Computed values

When B_i^× in Zr3Pt4Si4 [Immm] (33-atom cell, from the pure elements) is calculated with PBEsol, the formation energy is 2.12 eV.

We ran PET-OMat-S (machine-learned potential) on a neutral N vacancy (site 3 of 4) in Hf5VC2N4 [P3m1] (48-atom cell, from the pure elements) and found that its formation energy is 3.47 eV.

When a neutral Ti vacancy (site 3 of 3) in HfTi3C2Si2 [Pm] (32-atom cell, from the pure elements) is calculated with PBEsol, the formation energy is 4.59 eV.

When a neutral Sc interstitial in ScVF6 [Fm-3m] (32-atom cell, from the pure elements) is calculated with PBEsol, the formation energy is -0.80 eV.

When a neutral Sr vacancy in SrLaAuIn [F-43m] (32-atom cell, from the pure elements) is calculated with PET-OMAD-S (machine-learned potential), the formation energy is 1.93 eV.

We ran MS-PBEl on a neutral Sn interstitial in AgMnSnSe4 [Imma] (28-atom cell, from the pure elements) (remark: doubtful: it includes the strain energy of another functional's geometry) and found that its formation energy is 0.19 eV.

We ran MACE-MPA-0 (machine-learned potential) on Mo_V^× (next to 6 S) in ordered MoVS3.5Se0.5 [P3m1] (36-atom cell, from the pure elements) (remark: doubtful: it includes the strain energy of another functional's geometry) and found that its formation energy is 0.03 eV.

We ran rev-vdW-DF2 on S_Pt^× in HfPtS4 [P-3m1] (24-atom cell, from the pure elements) and found that its formation energy is 2.34 eV.

When V_Sc^× (site 2 of 2) in Sc4TiN5 [I4/mmm] (50-atom cell, from the pure elements) is calculated with PET-OMat-S (machine-learned potential), the formation energy is 5.33 eV.

We ran HSE06 on La_Ba^× in Ba2LaFe3O9 [P-3m1] (45-atom cell, from the pure elements) (remark: doubtful: it includes the strain energy of another functional's geometry) and found that its formation energy is -3.58 eV.

When V_Ti^× in BaTiN2 [P4/nmm] (32-atom cell, from the pure elements) is calculated with SevenNet-l3i5 (machine-learned potential), the formation energy is 8.61 eV.

When V_Ni^× (site 2 of 5) in Fe4CoNi11 [C2/m] (48-atom cell, from the pure elements) is calculated with GAM (remark: doubtful: it includes the strain energy of another functional's geometry), the formation energy is 2.29 eV.

We ran PBEsol on V_Sn^× (site 2 of 2) in ordered Sn0.25Ge0.75 [R3m] (32-atom cell, Ge-rich) and found that its formation energy is 2.17 eV.

When P_Cu^× (site 2 of 2) in MgCu2P2O8 [P1] (26-atom cell, from the pure elements) is calculated with AM05 (remark: doubtful: it includes the strain energy of another functional's geometry), the formation energy is -0.06 eV.

When a neutral O interstitial in HfV2WO10 [P4] (28-atom cell, from the pure elements) is calculated with r2SCAN, the formation energy is 0.39 eV.

When V_Sr^× in SrHfZr2N4 [R3m] (32-atom cell, from the pure elements) is calculated with r2SCAN+SOC (remark: doubtful: it includes the strain energy of another functional's geometry), the formation energy is 1.03 eV.

When V_Sn^× (12-fold site) in Sr3Pd4Sn7 [P-1] (28-atom cell, from the pure elements) is calculated with rMS-RPBEl (remark: doubtful: it includes the strain energy of another functional's geometry), the formation energy is 1.16 eV.

When Cu_Ta^× in TaCu2Zn3 [P4/mmm] (24-atom cell, from the pure elements) is calculated with HSE06 (remark: doubtful: it includes the strain energy of another functional's geometry), the formation energy is 0.76 eV.

When V_Sc^× in Sc4PS4 [I4/m] (36-atom cell, from the pure elements) is calculated with LDA (remark: doubtful: it includes the strain energy of another functional's geometry), the formation energy is 4.28 eV.

When a neutral O vacancy (site 4 of 7) in BaCuP2O7 [P-1] (44-atom cell, from the pure elements) is calculated with HSE06, the formation energy is 4.22 eV.

When Y_Sn^× in Y4SnPTe2 [P2/m] (32-atom cell, from the pure elements) is calculated with PBEsol, the formation energy is 3.91 eV.

When V_Ge^× in a sheet of GeS (germanium monosulfide) (32-atom cell, Ge-rich) is calculated with optPBE-vdW (remark: doubtful: it includes the strain energy of another functional's geometry), the formation energy is 2.15 eV.

When Ga_B^× (site 1 of 3) in GaBP2 [Pm] (24-atom cell, from the pure elements) is calculated with LDA (remark: doubtful: it includes the strain energy of another functional's geometry), the formation energy is -0.65 eV.

When Si_Ge^× (site 1 of 2) in GeSi3C3Sn [P3m1] (48-atom cell, from the pure elements) is calculated with r2SCAN+SOC, the formation energy is -0.31 eV.

When Pt_Al^× in PtCu3Al [R3m] (35-atom cell, from the pure elements) is calculated with r2SCAN (remark: doubtful), the formation energy is -1.63 eV.

When a neutral Zr vacancy (8-fold site) in Zr5Pb3As [P63/mcm] (36-atom cell, from the pure elements) is calculated with r2SCAN, the formation energy is 2.23 eV.

When V_Sr^× in SrRh2Ga2 [I4/mmm] (25-atom cell, from the pure elements) is calculated with PBEsol, the formation energy is 3.74 eV.

We ran r2SCAN-L on Mg_i^× in MgZr3 [Pmmn] (32-atom cell, Mg-rich) (remark: doubtful: it includes the strain energy of another functional's geometry) and found that its formation energy is 3.18 eV.

We ran MACE-MPA-0 (machine-learned potential) on a neutral H interstitial in Pu2O2S [P-3m1] (30-atom cell, from the pure elements) and found that its formation energy is 0.20 eV.

When V_Te^× in ordered Mg0.5Zn0.5Se0.75Te0.25 [Cm] (32-atom cell, from the pure elements) is calculated with SevenNet-0+D3(BJ) (machine-learned potential), the formation energy is 3.19 eV.

We ran PBEsol on V_O^× (next to 1 Al and 3 Ga) in ordered MgGa1.5Al0.5O4 [R3m] (28-atom cell, from the pure elements) and found that its formation energy is 5.76 eV.

We ran PBEsol on a neutral Ge vacancy (next to 2 Ge, 1 Mo and 5 Pt) in MoPt2Ge3 [Pmc21] (24-atom cell, from the pure elements) and found that its formation energy is 2.63 eV.